According to r²SCAN on HSE06 geometries, an oxygen vacancy defect in tetragonal HfSiO₄ (I4₁/amd) (charge -1, spin 1/2, about Cs symmetry, nucleus: O with 1 Si at 1.59 Å and 2 Hf at 2.02 to 2.76 Å, 2.76 Å from the atom with the most spin) (remark: this charge is never the stable one; in a test radical the isotropic part was over 25% off the all-electron value) has an a_iso(¹⁷O) of -13.6 MHz and a ¹⁷O anisotropic hfi parameter (A∥ − a)/2 of -1.87 MHz. According to PBEsol on HSE06 geometries, a copper-for-aluminum substitution in α-Al₂O₃ (R-3c) (charge 0, spin 1, about C3 symmetry, nucleus: O with 4 Al at 1.86 to 1.97 Å, 4.66 Å from the atom with the most spin, mean of 3 alike) has an a_iso(¹⁷O) of -1.12 MHz, a ¹⁷O anisotropic hfi parameter (A∥ − a)/2 of -1.19 MHz, a ¹⁷O quadrupolar coupling constant CQ of 2.12 MHz and a Voronoi spin population of the atom of 0.013 electrons. According to DD-PBE0 on HSE06 geometries, the hydrogen-arsenic pair (Hᵢ–As_Si) in alpha-quartz SiO₂ (charge +1, spin 1/2, about C1 symmetry, nucleus: O with 1 Si at 1.66 Å and 1 As at 1.71 Å, 1.71 Å from the atom with the most spin) (remark: this charge is never the stable one) has an a_iso(¹⁷O) of -40.4 MHz, a ¹⁷O anisotropic hfi parameter (A∥ − a)/2 of -20.2 MHz, a ¹⁷O quadrupolar coupling constant CQ of -8.32 MHz and a Voronoi spin population of the atom of 0.103 electrons. According to PBEsol on HSE06 geometries, the nitrogen-nitrogen pair (N_O–N_O) in m-HfO₂ (charge +1, spin 1/2, on the O site with 3 Hf at a mean 2.08 Å and the O site with 3 Hf at a mean 2.08 Å, about C1 symmetry, nucleus: O with 3 Hf at 2.05 to 2.11 Å, 2.72 Å from the atom with the most spin) has an a_iso(¹⁷O) of -5.90 MHz, a ¹⁷O anisotropic hfi parameter (A∥ − a)/2 of -3.89 MHz, a ¹⁷O quadrupolar coupling constant CQ of -0.67 MHz and a Voronoi spin population of the atom of 0.024 electrons.